Calculated properties

Formula; System; Method; Si-Cl distance at the transition state (a bond that the reaction forms) [Å]; Si-H distance at the transition state (a bond that the reaction forms) [Å]; Chlorine–hydrogen separation in the transition state for the bond that breaks [Å]; TS bond distance of the Si–Si bond cleaved in the reaction [Å]; Lower-bound value of the transition structure's imaginary frequency [cm^-1]
(111)-oriented silicon in which every top surface atom carries one H atom; etch step (*Si)SiF3 + HCl(g) → *SiH + SiClF3(g) (HCl breaking the last Si-Si back bond), 1.15 nm² cell; r2SCAN+rVV10; 2.51; 1.84; 1.68; 2.61; 777